DFT results

bare (110) face of NiAl, surface Ni atom (bonded to 6 Al and 3 Ni, and to Ti of the adsorbate; 0.2 Å below the adsorbate-free surface's top heavy atom) beside intact adsorbed TiF4, at a coverage of 1.08/nm² by r²SCAN on r²SCAN+rVV10 geometries => ground-state q_Bader(Ni) -2.08 e, atoms-in-molecules (AIM) charge on Ni with the core vacancy present and its charge counted -1.44 e